DFT results

MgI2 [R-3m], sheet, 3 layers | HSE06+D3 | mean nearest-neighbour distance: 2.917 Å | z_max − z_min of the atomic positions: 17.57 Å | mean interlayer d-spacing: 7.122 Å
Ba1 Co2 F6(11-20) slab [P-31m], 5.3 Å thick | r2SCAN+rVV10 | ionization energy: 5.41 eV